Computed values

With r²SCAN, we obtain for the (01-12) surface of HfNi3 (R-3m) (ending in 2 Ni over HfNi and, on the other side, ending in HfNi over 2 Ni) a mean E_surf of 2.47 J m-2 and an azimuthally averaged mean surface stress (tensile > 0) of 2.8 N/m.

Calculations on an Al₃CoIrNiZr₃(101̄0) slab (#174) (outermost layer Al, subsurface Ir and, on the other side, outermost layer ZrNiAl, subsurface Al and Co) with r²SCAN yield a mean E_surf of 2.20 J m-2 and an azimuthally averaged mean surface stress (tensile > 0) of 1.6 N/m.

With r²SCAN, we obtain for an AgSr₂Zn₇(001) slab (#115) (outermost layer Sr, subsurface Zn and 2 Zn and, on the other side, outermost layer Zn, subsurface AgZn) a mean E_surf of 0.96 J m-2 and an azimuthally averaged mean surface stress (tensile > 0) of 0.2 N/m.

Calculations on a B₆O(0001) slab (#166) (outermost layer O, subsurface 3 B and, on the other side, outermost layer 3 B, subsurface 3 B) with r²SCAN yield a mean E_surf of 3.33 J m-2, an ESS − EV (filled surface states) of 0.86 eV and an azimuthally averaged mean surface stress (tensile > 0) of 1.6 N/m.

Calculations on the (100) surface of Fe2Al3Si (Fd-3m) (ending in 4 Al over Al and, on the other side, ending in Al over 2 Fe) with r²SCAN yield a mean E_surf of 1.69 J m-2 and an azimuthally averaged mean surface stress (tensile > 0) of 0.8 N/m.

With r²SCAN, we obtain for a TaW₇(211) slab (#229) (outermost layer 4 W, subsurface TaW₃ and, on the other side, outermost layer TaW₃, subsurface 4 W) a mean E_surf of 3.71 J m-2 and an azimuthally averaged mean surface stress (tensile > 0) of 3.3 N/m.

Calculations on an Au₂NbS₄V(101̄1) slab (#187) (outermost layer S, subsurface Au, S and S and, on the other side, outermost layer S, subsurface Nb) with r²SCAN yield a mean E_surf of 1.01 J m-2 and an azimuthally averaged mean surface stress (tensile > 0) of 0.7 N/m.

With r2SCAN+rVV10, we obtain for an anti-Th3P4-type La₄Sb₃(211) slab (outermost layer a half layer of La, subsurface La and Sb) a mean E_surf of 1.06 J m-2 and an azimuthally averaged mean surface stress (tensile > 0) of 0.4 N/m.

With r²SCAN, we obtain for a Ba₂CaO₆Ru(111) slab (#225) (outermost layer Ba, subsurface 3 O and, on the other side, outermost layer Ca, subsurface Ba) a mean E_surf of 1.16 J m-2 and an azimuthally averaged mean surface stress (tensile > 0) of 1.0 N/m.

With r²SCAN, we obtain for an AgAl₂Zn(101̄1) slab (#166) (outermost layer Al, subsurface Ag and, on the other side, outermost layer Zn, subsurface Al) a mean E_surf of 0.88 J m-2 and an azimuthally averaged mean surface stress (tensile > 0) of 1.4 N/m.

Calculations on the (101) surface of AlV2O4 (I41/amd) (ending in V over Al and, on the other side, ending in Al over 4 O) with r²SCAN yield a mean E_surf of 2.25 J m-2 and an azimuthally averaged mean surface stress (tensile > 0) of 0.1 N/m.

With r²SCAN, we obtain for a Ge₄IrLa₂Rh₃(001) slab (#115) (outermost layer a half layer of La, subsurface Ge) a mean E_surf of 1.24 J m-2 and an azimuthally averaged mean surface stress (tensile > 0) of 0.8 N/m.

With r2SCAN+rVV10, we obtain for a half-Heusler RhSbTh(111) slab (outermost layer Sb, subsurface Rh and, on the other side, outermost layer Th, subsurface Rh) a mean E_surf of 1.86 J m-2 and an azimuthally averaged mean surface stress (tensile > 0) of 1.5 N/m.

Calculations on a HfN₅Y₄(101) slab (#79) (outermost layer a half layer of N, subsurface Y and N and, on the other side, outermost layer a half layer of N, subsurface Y, N, Y and N) with r²SCAN yield a mean E_surf of 2.00 J m-2 and an azimuthally averaged mean surface stress (tensile > 0) of 0.3 N/m.

With r²SCAN, we obtain for an Ag₃Ca₅(001) slab (#140) (outermost layer Ag, subsurface 2 Ca and, on the other side, outermost layer 2 Ca, subsurface CaAg₂) a mean E_surf of 0.56 J m-2 and an azimuthally averaged mean surface stress (tensile > 0) of -0.3 N/m.

Calculations on an ordered Ge₀.₁₈₇₅Si₀.₈₁₂₅(121̄) slab (#1) (outermost layer Ge₂Si₆, subsurface GeSi₇ and, on the other side, outermost layer GeSi₇, subsurface Ge₂Si₆) with r²SCAN yield a mean E_surf of 1.58 J m-2 and an azimuthally averaged mean surface stress (tensile > 0) of 0.4 N/m.

With r²SCAN, we obtain for an Al₂C₂NbTi₃(0001) slab (#156) (outermost layer Al, subsurface Ti, C, Ti, Al and Nb and, on the other side, outermost layer Ti, subsurface C and Nb) a mean E_surf of 2.15 J m-2 and an azimuthally averaged mean surface stress (tensile > 0) of 1.5 N/m.

Calculations on a Ca₅Pt₃(110) slab (#140) (outermost layer a half layer of Ca, subsurface Pt and, on the other side, outermost layer a half layer of Ca, subsurface Ca₂Pt₂) with r²SCAN yield a mean E_surf of 0.91 J m-2 and an azimuthally averaged mean surface stress (tensile > 0) of 0.7 N/m.

Calculations on an ordered Mg₀.₂₅Hg₀.₇₅Se(110) slab (#215) (outermost layer Hg₂Se₂, subsurface MgHgSe₂ and, on the other side, outermost layer MgHgSe₂, subsurface Hg₂Se₂) with r2SCAN+rVV10 yield a mean E_surf of 0.37 J m-2 and an azimuthally averaged mean surface stress (tensile > 0) of 0.3 N/m.

Calculations on an ordered Hg₀.₅Cd₀.₅Se₀.₅S₀.₅(011̄8) slab (#160) (outermost layer HgCdSeS, subsurface HgCdSeS) with r2SCAN+rVV10 yield a mean E_surf of 0.40 J m-2 and an azimuthally averaged mean surface stress (tensile > 0) of 0.3 N/m.

With r²SCAN, we obtain for an Au₂GaY(0001) slab (#194) (outermost layer a half layer of Au, subsurface Ga and, on the other side, outermost layer a half layer of Au, subsurface Y) a mean E_surf of 1.17 J m-2 and an azimuthally averaged mean surface stress (tensile > 0) of 1.4 N/m.

Calculations on a Fe₄ScTi(111) slab (#216) (outermost layer 3 Fe, subsurface Ti and, on the other side, outermost layer Sc, subsurface Fe) with r²SCAN yield a mean E_surf of 2.33 J m-2 and an azimuthally averaged mean surface stress (tensile > 0) of 1.3 N/m.

Calculations on the (101) surface of TbZrSb (I4/mmm) (ending in half a plane of Tb over Zr and, on the other side, ending in half a plane of Tb over Sb) with r2SCAN+rVV10 yield a mean E_surf of 1.69 J m-2 and an azimuthally averaged mean surface stress (tensile > 0) of 1.4 N/m.

Calculations on a BaPtSn₂Zn(001) slab (#129) (outermost layer a half layer of Ba, subsurface Pt and, on the other side, outermost layer a half layer of Ba, subsurface Sn) with r²SCAN yield a mean E_surf of 0.94 J m-2 and an azimuthally averaged mean surface stress (tensile > 0) of 0.4 N/m.